DFT results

Y18Cu6TiSi5S42 in R3 by r2SCAN, without spin-orbit coupling, at 300 K => electron density-of-states effective mass 7.24 m0, valence-band DOS effective mass 2.48 m0
Gd2Te4O11 in C2/c by DFT (r2SCAN) => ρ 6.56 g/cm³, formation energy with respect to competing phases -16 meV per atom, E_coh 4.81 eV per atom